DFT results

crystal & system & method & remark & result \\
\hline
free-standing (100) slab of nonpolar orthorhombic (Pbcn) ZrO$_2$ with 6 cation layers & indexed with a = 5.0 Å, b = 5.6 Å, c = 5.2 Å, no adsorbates & r2SCAN+rVV10 & not checked against measurements; the Pbcn crystal isn't quite a minimum; it may have no barrier to the lower form; only metastable & effective coordination number in cation layer 1 (counted from the face with the higher vacuum level) 4.7; effective coordination number in cation layer 2 (counted from the face with the higher vacuum level) 5.7; effective coordination number in cation layer 3 (counted from the face with the higher vacuum level) 6.0; effective coordination number in cation layer 4 (counted from the face with the higher vacuum level) 6.0; effective coordination number in cation layer 5 (counted from the face with the higher vacuum level) 6.5; effective coordination number in cation layer 6 (counted from the face with the higher vacuum level) 4.8 \\
unsupported 6-cation-layer Hf$_{0.5}$Zr$_{0.5}$O$_2$ (110) slab cleaved from the tetragonal P42/nmc phase & indexed on a 3.6 × 3.6 × 5.2 Å cell, Hf and Zr in alternate planes, 2×1 cell, bare, held to its symmetry & r2SCAN+rVV10 & not checked against measurements; keeps its phase only while its symmetry is held & effective coordination number in cation layer 1 (counted from the surface, mean of both faces) 4.9; effective coordination number in cation layer 2 (counted from the surface, mean of both faces) 6.2; effective coordination number in cation layer 3 (counted from the surface, mean of both faces) 6.6 \\
freestanding HfO$_2$ membrane with (111) faces and 3 cation layers, derived from the polar oIII polymorph (Pca2_1) & polar axis: c, adsorbed H$_2$O: 4 per face, cell area: 45 Å² & r2SCAN+rVV10 & not checked against measurements & effective coordination number in cation layer 1 (counted from the polarization's positive face) 6.4; effective coordination number in cation layer 2 (counted from the polarization's positive face) 6.6; effective coordination number in cation layer 3 (counted from the polarization's positive face) 6.7 \\